- rutile-type IrO2, dilute F_O: r2SCAN meta-GGA enthalpy of solution at saturation 0.78 eV, volume change 2.8 Å³ per solute atom
- hexagonal Mg-Pd compound Mg5Pd2 in P6_3/mmc, no. 194, single aluminum impurity atom: r2SCAN meta-GGA (remark: it replaces Mg) enthalpy of solution at saturation -0.02 eV, volume change -6.2 Å³ per solute atom
- cubic tantalum aluminum carbide (Ta3Al2C) in P4_132, no. 213, single cobalt impurity atom: r2SCAN meta-GGA (remark: it replaces Al) enthalpy of solution at saturation 0.90 eV, volume change -3.1 Å³ per solute atom, solute magnetic moment 1.0 Bohr magnetons
- Fe3C-type Pt3Si, single barium impurity atom: r2SCAN meta-GGA (remark: it replaces Si) enthalpy of solution at saturation 5.06 eV, volume change 20.0 Å³ per solute atom
- hexagonal manganese germanide (Mn2Ge) in P6_3/mmc, no. 194, single phosphorus impurity atom: r2SCAN meta-GGA (remark: it replaces Ge) enthalpy of solution at saturation 0.86 eV, volume change -4.9 Å³ per solute atom
- orthorhombic Hf-Ga compound Hf2Ga3 in Fdd2, no. 43, single molybdenum impurity atom: r2SCAN meta-GGA (remark: it replaces Hf) enthalpy of solution at saturation 0.34 eV, volume change -7.5 Å³ per solute atom
- L10 FePd in P4/mmm, dilute Si solute: r2SCAN meta-GGA (remark: it replaces Fe) enthalpy of solution at saturation 0.71 eV, volume change 0.5 Å³ per solute atom
- hexagonal Mn3Ge in P6_3/mmc, no. 194, single scandium impurity atom: r2SCAN meta-GGA (remark: it replaces Mn) enthalpy of solution at saturation 1.36 eV, volume change 16.5 Å³ per solute atom
- SrPdIn2 in Cmcm, dilute S solute: r2SCAN meta-GGA (remark: it replaces In) enthalpy of solution at saturation 2.40 eV, volume change 4.6 Å³ per solute atom
- rhombohedral Sb4Te3 in R-3m, no. 166, single manganese impurity atom: r2SCAN+rVV10 (remark: it replaces Sb) enthalpy of solution at saturation -0.10 eV, volume change -13.9 Å³ per solute atom, solute magnetic moment 4.4 Bohr magnetons
- cubic titanium vanadium nitride (TiV3N4) in Pm-3m, no. 221, single copper impurity atom: r2SCAN meta-GGA (remark: it replaces V) enthalpy of solution at saturation 1.79 eV, volume change -0.7 Å³ per solute atom
- delta-AuSn in P63/mmc, dilute Al solute: r2SCAN meta-GGA (remark: it replaces Sn) enthalpy of solution at saturation 0.33 eV, volume change -9.4 Å³ per solute atom
- tetragonal hafnium silicide (Hf2Si) in I4/mcm, no. 140, dilute B_Si: r2SCAN meta-GGA enthalpy of solution at saturation 0.81 eV, volume change -7.5 Å³ per solute atom
- orthorhombic scandium manganese silicide (ScMnSi2) in Pbam, no. 55, single phosphorus impurity atom: r2SCAN meta-GGA (remark: it replaces Si) enthalpy of solution at saturation 0.64 eV, volume change -2.5 Å³ per solute atom
- orthorhombic Mo2C, single phosphorus impurity atom: r2SCAN meta-GGA (remark: it replaces C) enthalpy of solution at saturation 2.53 eV, volume change 10.3 Å³ per solute atom
- hexagonal Y-Mg-Ag compound YMgAg in P-62m, no. 189, single manganese impurity atom: r2SCAN meta-GGA (remark: it replaces Ag) enthalpy of solution at saturation 0.38 eV, volume change 0.9 Å³ per solute atom, solute magnetic moment 4.1 Bohr magnetons
- tetragonal NiLaBN in P4/nmm, no. 129, single aluminum impurity atom: r2SCAN meta-GGA (remark: it replaces B) enthalpy of solution at saturation 1.21 eV, volume change 12.1 Å³ per solute atom
- L10 MnIr in P4/mmm, dilute W solute: r2SCAN meta-GGA (remark: it replaces Mn) enthalpy of solution at saturation 0.25 eV, volume change 5.5 Å³ per solute atom, solute magnetic moment 0.1 Bohr magnetons
- monoclinic nickel palladium silicide (NiPdSi2) in P2_1/m, no. 11, single strontium impurity atom: r2SCAN meta-GGA (remark: it replaces Si) enthalpy of solution at saturation 3.52 eV, volume change 17.2 Å³ per solute atom
- cubic scandium cobalt carbide (ScCo3C) in Pm-3m, no. 221, single manganese impurity atom: r2SCAN meta-GGA (remark: it replaces Sc) enthalpy of solution at saturation 0.73 eV, volume change -4.2 Å³ per solute atom, solute magnetic moment 3.9 Bohr magnetons
- hexagonal Sb2Te in P-3m1, dilute V solute: r2SCAN+rVV10 (remark: it replaces Sb) enthalpy of solution at saturation 0.07 eV, volume change -14.9 Å³ per solute atom, solute magnetic moment 2.5 Bohr magnetons
- TiAl3 in I4/mmm, dilute Pt solute: r2SCAN meta-GGA (remark: it replaces Al) enthalpy of solution at saturation 0.44 eV, volume change -0.5 Å³ per solute atom
- orthorhombic Sr-Pd-Bi compound SrPdBi in Pnma, no. 62, single manganese impurity atom: r2SCAN+rVV10 (remark: it replaces Pd) enthalpy of solution at saturation 0.93 eV, volume change 6.1 Å³ per solute atom, solute magnetic moment 4.2 Bohr magnetons
- orthorhombic Nb-Pd compound NbPd2 in Immm, no. 71, single iridium impurity atom: r2SCAN meta-GGA (remark: it replaces Pd) enthalpy of solution at saturation 0.26 eV, volume change -0.2 Å³ per solute atom